InF2 in C2/c, (11-1) surface, ending in half a plane of In over F, from the bulk band edges | HSE06 | ionization energy: 5.76 eV
monoclinic BaMg₂Si₂O₇ (1 1 -2) in C2/c, top layer Ba (out of BaO), then Ba, O (out of BaO) and 4 O, from the bulk band edges | HSE06 | ionization energy: 6.65 eV